- amorphous-phase In2O3, one H2 molecule, at one cell's bottleneck, in a ring of 4 In and 4 O atoms, centred 1.74 Å from the nearest atom of the undisturbed glass, closest contact H to O 1.67 Å, at the transition state: r²SCAN+rVV10 (remark: a learned potential made the glass; bonds of the glass change; for the intact gas, which may also react with the glass) QTAIM charge of the molecule -0.02 e, bond length r of the molecule 0.766 angstrom, maximum host-atom displacement 1.01 angstrom, distortion energy of the glass matrix 0.90 eV, strain energy remaining after removal of the gas 0.45 eV
- ordinary-density a-SiO2 constructed with a bond-switching algorithm, one NO molecule, at one cell's bottleneck, in a ring of 7 Si and 7 O atoms, centred 2.33 Å from the nearest atom of the undisturbed glass, closest contact N to O 2.56 Å, at the transition state: r²SCAN+rVV10 (remark: the glass is a bond-switching model; the search can miss sites where the gas takes an electron or reacts) QTAIM charge of the molecule -0.04 e, spin moment on the molecule normalized to the free-molecule value 0.97, bond length r of the molecule 1.166 angstrom, maximum host-atom displacement 0.20 angstrom, distortion energy of the glass matrix 0.16 eV
- amorphous-phase Zr2Al2O7, one H2 molecule, at one cell's bottleneck, centred 1.3 Å from the nearest atom of the undisturbed glass, closest contact H to O 1.61 Å, at the transition state: r²SCAN+rVV10 (remark: a learned potential made the glass; bonds of the glass change; for the intact gas, which may also react with the glass; the gas reacts beyond the saddle) QTAIM charge of the molecule -0.04 e, bond length r of the molecule 0.772 angstrom, maximum host-atom displacement 1.98 angstrom, distortion energy of the glass matrix 1.51 eV, strain energy remaining after removal of the gas 0.05 eV
- amorphous-phase ZrSiO4, one triplet O2 molecule, at one cell's bottleneck, in a ring of 2 Zr, 3 Si and 5 O atoms, centred 1.89 Å from the nearest atom of the undisturbed glass, closest contact O to O 2.21 Å, at the transition state: r²SCAN+rVV10 (remark: a learned potential made the glass; the search can miss sites where the gas takes an electron or reacts) QTAIM charge of the molecule -0.22 e, spin moment on the molecule normalized to the free-molecule value 0.89, bond length r of the molecule 1.257 angstrom, maximum host-atom displacement 0.77 angstrom, distortion energy of the glass matrix 1.03 eV
- amorphous-phase GeSe2, one CO2 molecule, at one cell's lowest site, centred 3.15 Å from the nearest atom of the undisturbed glass, closest contact C to Se 3.34 Å, at rest: r²SCAN+rVV10 (remark: a learned potential made the glass) QTAIM charge of the molecule -0.07 e, length of the molecule's longest bond 1.170 angstrom, maximum host-atom displacement 0.20 angstrom, distortion energy of the glass matrix 0.02 eV